Computed values

Within r2SCAN+rVV10, the reaction N-H* + Hf(NEtMe)4 → N-Hf(NEtMe)3* + HNEtMe (first ligand exchange) on silicon (100)-(2×1) surface passivated with one NH2 and one H per dimer, NH2 groups in a line on one side of the dimer row (surface cell area 1.18 nm²) (remark: this method missed its lab check on barriers) is found to have a ΔE‡_overall, largest rise from any state to a subsequent one, desorption step included of 0.44 eV.
The etch step (*O)2SiF2 + HF(g) + H2O(g) → (*O)SiF3 + *OH + H2O(g) (HF breaking the Si-O back bond, with H2O as the proton's relay) on α-quartz SiO2(0001) with 9.7 geminal silanols per nm² (1.44 nm² cell) was studied in ωB97M-V//r2SCAN+rVV10 (remark: r2SCAN+rVV10 missed its lab check on barriers; a better way to the gas may need less; a higher saddle may lie on the way; a lower path may exist; the saddle covers only a later part of the step), where its max_(i<j) (Ej − Ei) along the reaction path, including desorption equals 1.22 eV.